{"compound": "ScNiRhZn", "space_group": "F4̄3m", "method": "r²SCAN", "average net Bader charge per Sc atom [e]": 1.55, "average net Bader charge per Ni atom [e]": -0.54, "average net Bader charge per Rh atom [e]": -1.11, "average net Bader charge per Zn atom [e]": 0.10}
{"compound": "MgInAlO₄", "space_group": "P4₁22", "method": "r²SCAN", "average net Bader charge per Mg atom [e]": 1.75, "average net Bader charge per In atom [e]": 1.93, "average net Bader charge per Al atom [e]": 2.56, "average net Bader charge per O atom [e]": -1.56}